{"compound": "a-InGaZnO4 cooled at a rate of 3 × 10¹² K/s", "system": "Zn atom (with a share of the trapped electrons; neighbours O at 1.96, 2.21 and 2.31 Å; nearest metal Zn at 2.53 Å; 1.57 Å from the defect) at an O vacancy holding one H (charge -1; as H on metal; the missing O was bonded to 2 Ga and 2 Zn; nearest metals Zn at 1.3 Å, Zn at 1.6 Å, Ga at 2.3 Å, In at 2.8 Å and Ga at 3.2 Å)", "method": "HSE06 ΔSCF on r2SCAN geometries", "remark": "not checked against measurements; a learned potential made the glass; it may ionize in a larger cell; metals trap two of the electrons, and in HSE06 such forms are almost never as stable as charge +1; without the cell's charged background, about 0.2 eV higher per unit of positive charge", "Zn 2p chemical shift in binding energy, referenced to the average of all Zn sites in the defect-free film [eV]": -0.29}
{"compound": "monoclinic zirconium dioxide", "space_group": "P21/c", "system": "Mn_{i} center, chemical potentials referenced to the elemental phases", "method": "HSE06 hybrid DFT", "remark": "a lower state may be missing; not converged with the cell's size; an unsure finite-size correction; a hybrid suits this metal reservoir poorly; not checked against measurements", "formation energy (charge +5, Fermi level at VBM) [eV]": -8.00}
{"compound": "Ti-site-substituted CaTiO3 in the perovskite structure (4 Zr per 8 f.u.)", "system": "single SQS cell clamped at its stress-free shape and volume, P1 space group, pseudocubic setting with a ≤ b ≤ c, one domain, T = 0 K", "method": "DFT (PBEsol)", "remark": "the same calculation in r2SCAN+rVV10 missed its lab check; the cell is polar, so this may be a frozen ferroelectric's response; r2SCAN+rVV10 overestimates undoped CaTiO3's permittivity", "smallest principal static dielectric constant εs,min": 42.8, "principal static dielectric constant ε2 (ε1 ≤ ε2 ≤ ε3)": 47.3, "ε_static (largest eigenvalue)": 91.6}
{"compound": "CH3 adsorbed on ethylbenzene-precovered Mo(110) (1.7 PhEt/nm²)", "system": "1.75 nm² cell, PhEt: ethylbenzene", "method": "RPBE//rev-vdW-DF2", "remark": "the same calculation in rev-vdW-DF2 missed its lab check on clean surfaces; the search may have missed a lower arrangement of the layer", "adsorption energy, with more negative values meaning stronger binding [eV]": -1.83}
{"compound": "gas-phase reaction Zr(OMe)4 → ZrH(OMe)3 + HCHO", "method": "ωB97M-V//PBE0-D3(BJ)", "remark": "not checked against measurements; the saddle lies below the separated products", "single-step barrier height in enthalpy at 298 K [kJ/mol]": 228.1, "Gibbs activation energy of the one-step reaction at 298 K and 1 bar [kJ/mol]": 225, "Gibbs activation energy of the one-step reaction at 500 K and 1 bar [kJ/mol]": 220, "Gibbs activation energy of the one-step reaction at 700 K and 1 bar [kJ/mol]": 214}
{"compound": "amorphous Ta2O5", "system": "one H2O molecule", "method": "PBE0-D3(BJ) on r2SCAN+rVV10 geometries", "remark": "not checked against measurements; a learned potential made the glass; for the intact gas, which may also react with the glass; in some cells a lower path may be missing, or the top is approximate, as no saddle converged, or the gas reacts beyond the saddle, or one of the path's saddles is unconfirmed, so the barrier may be too low", "gas permeation barrier, taken as the maximum insertion energy along the easiest path through the glass with respect to the free gas (median of 5 supercells) [eV]": 0.98, "overall diffusion barrier along the optimal minimum-energy path (MEP) through the glass, referenced to the lowest-energy site (5-cell median) [eV]": 1.87}
{"compound": "zincblende GeSi", "system": "Pt_{Ge} center", "method": "DD-RSH-CAM", "ZPL position for hole capture by a center of charge -1 [eV]": 0.66}
{"compound": "amorphous Al2O3 with 7.2×10¹⁴ OH/cm²", "system": "reaction Ru(tmm)(CO)3 → Ru(tmm)(CO)2* + CO (Ru(tmm)(CO)3 = tricarbonyl(trimethylenemethane)ruthenium) at a full inhibitor layer of bis(dimethylamino)dimethylsilane (bound by SiMe2(NMe2)2 + H* → SiC4H12N* + C2H7N; 1.8 per nm²), 1.11 nm² periodic slab model", "method": "ωB97M-V//r2SCAN+rVV10", "remark": "not checked against measurements; from a constrained structure, not a true saddle; one patch of a glass that a learned potential made; the slab has a lower form", "ETS − E(separated reactants) [eV]": 1.73, "activation energy from the adsorbed state [eV]": 2.33, "ΔE‡ shift of the TS level by the inhibitor (inhibited − uninhibited, best site on each) [eV]": 1.03}